Simulation summary

## ZrW2TaC4 (zirconium tungsten tantalum carbide) (C2/m)
PBEsol results
formation energy from the elements: -0.37 eV per atom

## Ag5In2Sn intermetallic (I4/mmm)
r2SCAN results
mean atomic volume: 19.8 Å3/atom

## TaMoS4 (tantalum molybdenum sulfide) (P-6m2)
LDA results
calculated band gap Eg: 0.00 eV

## Zn3HgSTe3 (R3m)
HSE06 results
mean atomic volume: 28.1 Å3/atom